Cs4MgIBr5 (Cc); r²SCAN; total magnetic moment per atom: 0.00 μB/atom
Ca3Bi2 (calcium bismuthide) (P-3m1); PBEsol; total magnetic moment per atom: 0.00 μB/atom
rhombohedral calcium uranate; r²SCAN; total magnetic moment per atom: 0.00 μB/atom
LaOBr (lanthanum oxybromide) (P4/nmm); r²SCAN; total magnetic moment per atom: 0.00 μB/atom
Na3SbS4 (sodium thioantimonate) (I-43m); r²SCAN; total magnetic moment per atom: 0.00 μB/atom
KNbSiO5 (P41); LDA; total magnetic moment per atom: 0.00 μB/atom
CsAu(OH)2 (C2); r²SCAN; total magnetic moment per atom: 0.00 μB/atom
Ba2Pd2I (P63/mmc); r²SCAN+rVV10; total magnetic moment per atom: 0.00 μB/atom
NbSiSb (P4/nmm); r²SCAN; total magnetic moment per atom: 0.00 μB/atom
Ac4PbBi3 (Pm-3m); r²SCAN+rVV10; total magnetic moment per atom: 0.00 μB/atom
Cs2LiAsO4 (Cmc21); r²SCAN+rVV10; total magnetic moment per atom: 0.00 μB/atom
Rb2PtSb2 (Cmcm); r²SCAN+rVV10; total magnetic moment per atom: 0.00 μB/atom
RbNaCuI3 (Cmcm); r²SCAN+rVV10; total magnetic moment per atom: 0.00 μB/atom
Al2UO6 (P42/mnm); r²SCAN; total magnetic moment per atom: 0.00 μB/atom
Lu2CdSe4 (Fd-3m); r²SCAN+rVV10; total magnetic moment per atom: 0.00 μB/atom
LaPO4 (I-42m); r²SCAN; total magnetic moment per atom: 0.00 μB/atom
P2O3S2 (Pnn2); r²SCAN+rVV10; total magnetic moment per atom: 0.00 μB/atom
PdSb2 (palladium diantimonide) (Fm-3m); r²SCAN; total magnetic moment per atom: 0.00 μB/atom
CuHf2Se4Br (P-3m1); HSE06+D3; total magnetic moment per atom: 0.00 μB/atom
Y2GaI2 (P-3m1); optB86b-vdW; total magnetic moment per atom: 0.00 μB/atom
PrTiO2N (P212121); r²SCAN+rVV10 (remark: 4f moments left out); total magnetic moment per atom: 0.00 μB/atom
K2NiSb2 (Cmcm); r²SCAN+rVV10; total magnetic moment per atom: 0.00 μB/atom
Ca5MgP4 (P21/m); r²SCAN+rVV10; total magnetic moment per atom: 0.00 μB/atom
ordered Mg0.75Zn0.25 (Cmcm); r²SCAN; total magnetic moment per atom: 0.00 μB/atom